Al₂BaO₆Ti (space group R-3), nickel at the aluminum position (NiAl), 1 of 8 replaced by DFT-PBE → net spin moment of the cell 0.999 μB, largest spin moment on one atom 0.734 μB
NbPS (space group Immm), neutral phosphorus vacancy (VP), 30-atom simulation cell by DFT (r2SCAN) → density of states within about 0.4 eV of the Fermi level 0.433 states/eV per atom
orthorhombic MgGeN2 (space group Pna21), (100) surface, 8.2 Å film by SevenNet-0 (machine-learned potential) → surface energy 1.6 J/m2
InGaAsSb (space group R3m), under +1.5% of biaxial strain in the (0001) plane (on the ordered crystal's own axes) by DFT (LDA) → density of states within about 0.4 eV of the Fermi level 0.115 states/eV per atom
Pb4C3Ge (space group P-4m2), neutral C vacancy (site 1 of 2), 32-atom cell, from the pure elements by PET-OMAD-S (machine-learned potential) → formation energy -2.7 eV
magnesium chromite (MgCr₂O₄) (space group I4₁/amd), neutral chromium on the magnesium site (CrMg), 28-atom simulation cell by DFT-PBEsol → net spin moment of the cell 4 μB, largest spin moment on one atom 2.676 μB
Pd3PtGe2Si2 (space group Pm) by MACE-MPA-0 (machine-learned potential) → formation energy -0.5 eV/atom
Cu₂InO₄Sc (space group C2/m), -0.75% biaxial strain in the (001) plane, indexed on the ordered cell by DFT-PBEsol → lattice constant a 11.47 Å, lattice constant b 3.229 Å, lattice constant c 5.698 Å
Cs2H4AsPO8 (space group Pm) by r²SCAN+D3(BJ) (remark: doubtful: it includes the strain energy of another functional's geometry) → formation energy -1.7 eV/atom
S-phase Al₂CuMg(001) slab, 3.5 Å thin film by BLYP → work function 3.4 eV
ordered Hf₀.₅Ti₀.₅Ta₀.₅Nb₀.₅B₄ (space group Pmmm) by DFT-PBEsol → density of states within about 0.4 eV of the Fermi level 0.249 states/eV per atom, energy of mixing from Ti2TaNbB8 and Hf2TaNbB8 in the Pmmm structure 9.574 meV/atom
GeHf₂ (space group I4/mcm), neutral hafnium vacancy (VHf), 24-atom simulation cell by DFT-PBEsol → density of states within about 0.4 eV of the Fermi level 0.648 states/eV per atom
ordered Mg₀.₂₅Zn₀.₇₅O(010) slab (space group Cm), 8.1 Å thin film by DFT-PBEsol → mean distance to the nearest neighbour 1.921 Å, distance between the film's outermost nuclei 6.543 Å, shortest distance between two atoms 1.860 Å
delta-MoN (space group P63mc), V substituting for Mo (site 2 of 2), 1 in 16 by DFT (LDA) → density of states within about 0.4 eV of the Fermi level 0.420 states/eV per atom
A15 SnZr₃, neutral tin vacancy (VSn), 32-atom simulation cell by DFT-PBEsol → mean outward shift of the defect site's first shell of neighbours -0.004 Å, largest shift of a host atom 0.012 Å
SrCaMg4 (space group P63mc) by DFT-PBEsol → density of states within about 0.4 eV of the Fermi level 0.705 states/eV per atom, energy of mixing from CaMg2 and SrMg2 in the P63/mmc structure 2.015 meV/atom
GaIn₂Sb₃(11-20) slab (space group P3m1), 9.0 Å thin film by DFT-PBEsol → ionization energy 4.6 eV
HfS₈SnTiZr (space group P2/m) by DFT-PBE (remark: doubtful: it includes the strain energy of another functional's geometry) → energy of mixing from Hf2ZrTiS8 and Sn2ZrTiS8 in the P2/m structure -4.495 meV/atom
orthorhombic SiSe2 (space group Ibam), neutral Se interstitial, under +1.5% of biaxial strain in the (100) plane, 36-atom cell, Se-rich by MACE-MPA-0+D3(BJ) (machine-learned potential) → formation energy 0.6 eV
ordered Hf₀.₅Zr₀.₅O₂ (space group P-4m2), neutral oxygen vacancy (VO) (next to 2 Zr), 24-atom host supercell, chemical potentials taken from the elemental phases by SevenNet-0 (machine-learned potential) → formation energy 6.2 eV
anhydrous magnesium chloride (MgCl₂), freestanding sheet by DFT-PBEsol → electron affinity 3.0 eV
Mo₂W (space group Fmmm) by DFT-PBEsol → density of states within about 0.2 eV of the Fermi level 0.573 states/eV per atom, mean Fermi velocity 7.324 10⁵ m/s
ordered MgSe₀.₄Te₀.₆ (space group C2/m), neutral tellurium vacancy (VTe) (site 2 of 2), 40-atom simulation cell by mBJ (remark: doubtful) → net spin moment of the cell 0.000 μB
TaNbAsP (space group Imm2), (010) surface, 5.1 Å film by DFT-PBE → work function 4.5 eV